{"formula": "Fe₄MnCoPt₄Ni₂", "sg": "P4mm", "case": "periodic 1/1 multilayer", "xc": "GGA-PBEsol", "DOS near EF (about ±0.4 eV) [states/eV per atom]": 0.976, "spin polarization near EF [%]": -39.82, "max. atomic spin moment ms [μB]": 3.319}
{"formula": "VCr2", "sg": "I4/mmm", "xc": "DFT-LDA", "DOS near EF (about ±0.4 eV) [states/eV per atom]": 0.626}
{"formula": "ordered Ba₂Zn₀.₅Cd₀.₅", "sg": "P4/mmm", "case": "periodic 1/1 multilayer", "xc": "HSE", "DOS near EF (about ±0.4 eV) [states/eV per atom]": 0.803}
{"formula": "BaPt₂CuAgAu", "sg": "Cccm", "case": "periodic 1/1 multilayer", "xc": "HSE", "E_form [eV per atom]": -0.4}